Computed values

According to LDA, VTl3Se2S2 (space group Fmm2) (remark: doubtful: it includes the strain energy of another functional's geometry) has a formation energy of -0.53 eV per atom.
At the r2SCAN level, ordered Ba0.5Sr0.5Te2O6 (space group Amm2) shows a formation energy of -1.65 eV per atom.